Simulation summary

According to harmonic transition-state theory on RPBE//rev-vdW-DF2, the reaction Ru(PhEt)(chd)* → Ru(PhEt)* + chd* on Ru(0001) precovered with 3.8 NH per nm² (1.59 nm² cell, PhEt: ethylbenzene, chd: 1,3-cyclohexadiene) (remark: the path may rise further; only an estimate, as no saddle converged; may be too fast, as any rise to the separated fragments isn't counted; the reactant is unbound in this method, so this means little) has a lg(k_fwd/s⁻¹) at 200 °C of -4.9, a lg(k_fwd/s⁻¹) at 300 °C of -2.0 and a lg(k_fwd/s⁻¹) at 400 °C of 0.0. At the harmonic transition-state theory on rev-vdW-DF2 level, the reaction Ru(tmm)(CO)3* → Ru(CO)3* + tmm* on Al/Ru-terminated RuAl(110) (tmm: trimethylenemethane) (remark: this method missed its lab check on barriers; a pose with a barely broken bond is lower; DFT didn't follow the whole path) shows a lg(k_fwd/s⁻¹) at 200 °C of 11.1, a lg(k_fwd/s⁻¹) at 300 °C of 11.4 and a lg(k_fwd/s⁻¹) at 400 °C of 11.6. According to harmonic transition-state theory on rev-vdW-DF2, the reaction Mo((CH3)3CNH)((CH3)3CN)N* + H* → Mo((CH3)3CN)N* + (CH3)3CNH2* on Mo/N-terminated β-Mo2N(001) (remark: this method missed its lab check on barriers; the barrier may be far too high, as the path may not begin at the reactant's lowest pose; only an estimate, as no saddle converged) has a log10 k_fwd (s⁻¹ per site, unit coverages) at 200 °C of -6.1, a log10 k_fwd (s⁻¹ per site, unit coverages) at 300 °C of -2.4 and a log10 k_fwd (s⁻¹ per site, unit coverages) at 400 °C of 0.1. According to harmonic transition-state theory on r²SCAN+rVV10//rev-vdW-DF2, the reaction Mo(CH3NCH2)* → Mo* + CH3NCH2* on Si-terminated Mo5Si3(110) (remark: the same calculation in rev-vdW-DF2 missed its lab check on barriers) has a lg(k_fwd/s⁻¹) at 200 °C of -3.7, a lg(k_fwd/s⁻¹) at 300 °C of -0.8, a lg(k_fwd/s⁻¹) at 400 °C of 1.3 and a common logarithm of the rate constant of the back reaction in s⁻¹ per site, at 300 °C and unit coverages of -0.5. According to harmonic transition-state theory on rev-vdW-DF2, the reaction Rh(C2H4)2(acac)* → Rh(C2H4)2* + acac* on Rh(111) precovered with 11.4 Al per nm² (1.57 nm² cell, acac: acetylacetonate) (remark: this method missed its lab check on clean surfaces' barriers; the surface itself rearranges; it may split as it lands; the layer has a lower arrangement that the search missed; the search may have missed a lower arrangement of the layer; may be too fast, as any rise to the separated fragments isn't counted) has a lg(k_fwd/s⁻¹) at 200 °C of 8.1, a lg(k_fwd/s⁻¹) at 300 °C of 9.1 and a lg(k_fwd/s⁻¹) at 400 °C of 9.8. At the harmonic transition-state theory on optB88-vdW//rev-vdW-DF2 level, the reaction Ti(CH3)2Cp2* → Ti(CH3)2(Cp)* + (Cp)* on Si-terminated C54-TiSi2(111) precovered with 7.7 CH3 per nm² (periodic surface cell of 1.82 square nanometres) (remark: the same calculation in rev-vdW-DF2 missed its lab check on clean surfaces' barriers; the surface itself rearranges; only an estimate, as no saddle converged; may be too fast, as any rise to the separated fragments isn't counted) shows a lg(k_fwd/s⁻¹) at 200 °C of -14.0, a lg(k_fwd/s⁻¹) at 300 °C of -8.9, a lg(k_fwd/s⁻¹) at 400 °C of -5.2 and a log10 of the reactive sticking coefficient at 300 °C, neglecting site blocking by the layer of -19.6. According to harmonic transition-state theory on optB88-vdW//rev-vdW-DF2, the reaction Ir(EtCp)(chd)* + O* → Ir(cyclo[C(CH2CH2)CHCHCHCH])(chd)* + OH* on Ir(100) (chd: 1,3-cyclohexadiene) (remark: the same calculation in rev-vdW-DF2 missed its lab check on barriers; an adsorbed state has a lower form, perhaps behind a barrier) has a log10 k_fwd (s⁻¹ per site, unit coverages) at 200 °C of -0.2, a log10 k_fwd (s⁻¹ per site, unit coverages) at 300 °C of 2.0 and a log10 k_fwd (s⁻¹ per site, unit coverages) at 400 °C of 3.5. According to harmonic transition-state theory on RPBE//rev-vdW-DF2, the reaction chd* → cyclo[CH2CHCHCHCHCH]* + H* on Mo(110) precovered with 1.7 PhEt per nm² (1.75 nm² cell, PhEt: ethylbenzene, chd: 1,3-cyclohexadiene) (remark: the layer rearranges into a higher form than its reference, and a lower one may exist; the search may have missed a lower arrangement of the layer; may be too fast, as any rise to the separated fragments isn't counted) has a lg(k_fwd/s⁻¹) at 200 °C of 10.5, a lg(k_fwd/s⁻¹) at 300 °C of 11.0 and a lg(k_fwd/s⁻¹) at 400 °C of 11.4. At the harmonic transition-state theory on optB88-vdW//rev-vdW-DF2 level, the elementary step c-(CH(O)CHCHCHCHCH)* → C6H6* + O* over W(110) (remark: the same calculation in rev-vdW-DF2 missed its lab check on barriers) shows a lg(k_fwd/s⁻¹) at 200 °C of 11.6, a lg(k_fwd/s⁻¹) at 300 °C of 12.0, a lg(k_fwd/s⁻¹) at 400 °C of 12.2 and a common logarithm of the rate constant of the back reaction in s⁻¹ per site, at 300 °C and unit coverages of -5.4. At the harmonic transition-state theory on RPBE//rev-vdW-DF2 level, scission of surface-bound CH2C(O)CHC(CH)O into surface-bound CH2C(O)CHCO and CH on Pt(111) shows a lg(k_fwd/s⁻¹) at 200 °C of 3.8, a lg(k_fwd/s⁻¹) at 300 °C of 5.4, a lg(k_fwd/s⁻¹) at 400 °C of 6.5 and a common logarithm of the rate constant of the back reaction in s⁻¹ per site, at 300 °C and unit coverages of -1.3. According to harmonic transition-state theory on optB88-vdW//rev-vdW-DF2, the reaction SiCl4* → SiCl3* + Cl* on Si-terminated Mo3Si(110) precovered with 8.9 Si per nm² (1.35 nm² cell) (remark: the same calculation in rev-vdW-DF2 missed its lab check on clean surfaces' barriers; may be too fast, as any rise to the separated fragments isn't counted) has a lg(k_fwd/s⁻¹) at 200 °C of 0.5, a lg(k_fwd/s⁻¹) at 300 °C of 2.6, a lg(k_fwd/s⁻¹) at 400 °C of 4.0 and a log10 of the reactive sticking coefficient at 300 °C of -8.1. According to harmonic transition-state theory on r²SCAN+rVV10//rev-vdW-DF2, the reaction Ti(CH3)2(NH3)Cp2* → Ti(CH3)(NH3)Cp2* + CH3* on N/Ti-terminated TiN(100) (remark: the same calculation in rev-vdW-DF2 missed its lab check on barriers) has a lg(k_fwd/s⁻¹) at 200 °C of 8.9, a lg(k_fwd/s⁻¹) at 300 °C of 9.7, a lg(k_fwd/s⁻¹) at 400 °C of 10.3 and a common logarithm of the rate constant of the back reaction in s⁻¹ per site, at 300 °C and unit coverages of 6.1. According to harmonic transition-state theory on optB88-vdW//rev-vdW-DF2, Ta(CH3)3Cl2* → Ta(CH2)(CH3)2Cl2* + H* on the Al-terminated Al3Ta(110) surface with 3.6 CH3CH(CH2)CH3/nm² preadsorbed (periodic surface cell of 1.4 square nanometres) (remark: the same calculation in rev-vdW-DF2 missed its lab check on clean surfaces' barriers; the layer rearranges into a higher form than its reference, and a lower one may exist; may be too fast, as any rise to the separated fragments isn't counted) has a lg(k_fwd/s⁻¹) at 200 °C of -4.8, a lg(k_fwd/s⁻¹) at 300 °C of -2.0, a lg(k_fwd/s⁻¹) at 400 °C of 0.0 and a log10 of the reactive sticking coefficient at 300 °C, neglecting site blocking by the layer of -13.8. According to harmonic transition-state theory on rev-vdW-DF2, SiH3Cl* → SiH3* + Cl* on the Si-terminated NiSi2(111) surface with 5.2 CH2CHCH2/nm² preadsorbed (periodic surface cell of 1.15 square nanometres) (remark: this method missed its lab check on clean surfaces' barriers; the surface itself rearranges; the layer has a lower arrangement that the search missed; the layer rearranges into a higher form than its reference, and a lower one may exist; the search may have missed a lower arrangement of the layer; only an estimate, as no saddle converged) has a lg(k_fwd/s⁻¹) at 200 °C of -12.6, a lg(k_fwd/s⁻¹) at 300 °C of -8.5, a lg(k_fwd/s⁻¹) at 400 °C of -5.6 and a common logarithm of the rate constant of the back reaction in s⁻¹ per site, at 300 °C and unit coverages of -10.1. According to harmonic transition-state theory on r²SCAN+rVV10//rev-vdW-DF2, the reaction AlH* → Al* + H* on Al/Cu-terminated η2-CuAl(001) (axes b < c < a) (remark: the same calculation in rev-vdW-DF2 missed its lab check on barriers) has a lg(k_fwd/s⁻¹) at 200 °C of 4.7, a lg(k_fwd/s⁻¹) at 300 °C of 6.2, a lg(k_fwd/s⁻¹) at 400 °C of 7.2 and a common logarithm of the rate constant of the back reaction in s⁻¹ per site, at 300 °C and unit coverages of 8.5. According to harmonic transition-state theory on r²SCAN+rVV10//rev-vdW-DF2, the reaction Ni(iPr-amd)* + H* → Ni* + HiPr-amd* on Al-terminated Ni2Al3(10-11) (HiPr-amd: N,N'-diisopropylacetamidine, iPr-amd: N,N'-diisopropylacetamidinate) (remark: the same calculation in rev-vdW-DF2 missed its lab check on barriers) has a log10 k_fwd (s⁻¹ per site, unit coverages) at 200 °C of -7.2, a log10 k_fwd (s⁻¹ per site, unit coverages) at 300 °C of -3.7, a log10 k_fwd (s⁻¹ per site, unit coverages) at 400 °C of -1.2 and a common logarithm of the rate constant of the back reaction in s⁻¹ per site, at 300 °C and unit coverages of 4.0.